DFT results

With r²SCAN, we obtain for a Si dangling bond (backed by two C and one N) with added NH2 near the interface of nitrided SiO2 on 4H-SiC(11-20) (0.7 Å into the 4H-SiC from interface 2) (remark: one site in one model; the site was built around H, so may be tight; a lower structure may be missing; its depth differs with its charge; not checked against measurements) a passivation reaction energy (negative if exothermic) exchanging atoms with N2 molecules and H2 molecules (Fermi level at mid-gap of 4H-SiC) of -2.79 eV and a defect passivation reaction energy from NH3 evolving 1/2 H2, exothermic negative, EF at midgap of 4H-SiC of -1.80 eV.